Computed values

Formula & Space group & System & Theory & Remark & Defect formation energy [eV] \\
\hline
niobium indium carbide MAX phase & - & N$_{\mathrm{i}}^{0}$, 32-atom supercell, referenced to the pure elements & DFT (PBE) & - & 1.27 \\
cubic SrTiO3 & Pm-3m & neutral O vacancy, 40-atom cell, from the pure elements & DFT (PBE) & doubtful & 5.17 \\
Ga$_2$AlInO$_6$ & Cm, #8 & V$_{\mathrm{Ga}}^{0}$ (site 2 of 2), 30-atom supercell, referenced to the pure elements & r2SCAN meta-GGA & doubtful: it includes the strain energy of another functional's geometry & 9.42 \\
LiNaI$_6$O$_{16}$ & P$\bar{4}$, #81 & V$_{\mathrm{O}}^{0}$ (site 4 of 4), 24-atom supercell, referenced to the pure elements & PW91 & doubtful: it includes the strain energy of another functional's geometry & 0.98 \\